PBEsol ΔSCF on r²SCAN geometries predicts that boron at the beryllium position next to lithium at the beryllium position in alpha-BeO (charge 0, atom: B with 4 O at 1.45 to 1.53 Å, part of the defect) (remark: such values missed their lab check, which had only other elements) has a B 1s core-level binding energy shift relative to substitutional B on the Be site in charge state +1 of -0.74 eV.